Computed values

compound; symmetry; system; method; result
Fe2PtPdNi2; P4/mmm, No. 123; -; MACE-MPA-0 (machine-learned potential); volume 13 Å³/atom
NaAg3ZrSe4; P-43m, No. 215; -; GAM; "average ε∞ 5.060; long-wavelength index of refraction (isotropic average) 2.249; birefringence (ne − no) 0.000"
Se2Te; C2, No. 5; -; rev-vdW-DF2; "589 nm reflectivity 65.76 %; index of refraction at 589 nm 4.292; optical constant k at λ = 589 nm 4.705; index of refraction at 193 nm 1.202; optical constant k at λ = 193 nm 1.221"
Pb4Sn2S2TeSe3; Cm, No. 8; -; SevenNet-l3i5 (machine-learned potential); volume 29 Å³/atom
SrPtAs; -; film with its surfaces parallel to the (11-20) planes, about 11 Å thick (on the ordered crystal's own axes), with Na for the outermost Sr; HSE06; WF 4.3 eV
HfZr3Sb2As2; P3m1, No. 156; neutral interstitial O, 32-atom cell; HSE06; density of electronic states g(E) within roughly 0.4 eV on either side of the Fermi level 0.269 states/eV per atom
LaAuZnAs2; P3m1, No. 156; (11-20)-oriented surface, 4.3 Å film; r²SCAN; electron affinity (EA) 2.8 eV
Ba3Pd3GaSi2Ge6; Fmm2, No. 42; -; BEEF-vdW; density of electronic states g(E) within roughly 0.4 eV on either side of the Fermi level 0.378 states/eV per atom
AgAlSSe; Cc; -; PBEsol; total (electronic + ionic) dielectric constant 9
BaSrAu4; P6/mmm, No. 191; -; PBEsol+D3(BJ); density of electronic states g(E) within roughly 0.2 eV on either side of the Fermi level 0.330 states/eV per atom
Ga6As5Sb; Pm, No. 6; In-for-Ga substitution (site 2 of 6), 1 in 24; r²SCAN; substitutional energy 0.2 eV
MnRu2As; P4/mmm, No. 123; neutral missing Mn atom, 32-atom cell, from the pure elements; PET-OMat-S (machine-learned potential); E_form 0.9 eV